DFT results

[rev-vdW-DF2] solid C12H24B3N3 (SMILES C1CCN2B(C1)N1CCCCB1N1CCCCB21), molecular crystal in C2/c with Z = 4 in the primitive cell, ordered approximant of a disordered structure: density = 1.236 g/cm³, lattice constant along the unique axis = 17.514 Å
[DFT-PBEsol] cubic metallic rhodium (space group No. 225), randomly distributed substitutional Ga on Rh sites, 2.9 for every 100 atomic sites of the perfect crystal: density = 12.6 g/cm³, volume change from the perfect crystal with as many sites (uncertain by 0.5 points or more) = 0.1 %
[rev-vdW-DF2] solid Ir(C9H15O2)3 (C9H15O2 has SMILES CCCCC(C(C)=O)=C(C)[O-]), molecular crystal, space group P-1, 2 formula units per primitive cell, hypothetical packing copied from the Co analogue: density = 1.618 g/cm³
[rev-vdW-DF2] solid Zr(C7H15N2O)4 (C7H15N2O has SMILES CCN(C)C([O-])=NC(C)C), hypothetical molecular crystal isostructural with its hafnium counterpart, space group P21/c, 4 formula units per primitive cell: density = 1.287 g/cm³, lattice constant along the unique axis = 19.439 Å